First-principles data

ωB97M-V/SMD//B3LYP-D4 with no outer waters gives [Hg(C5H7O2)(OH)] dissolved in water (linear, singlet, ligand bound by 1 C; ligand, in any protonation state: acetylacetonate) a Hg partial atomic charge (IAO) of 1.25 e, an intrinsic atomic orbital charge on the acetylacetonate ligand of -0.57 e, an intrinsic atomic orbital (IAO) charge of the hydroxo ligand of -0.69 e and an intrinsic atomic orbital (IAO) charge of the most positive hydrogen of 0.393 e.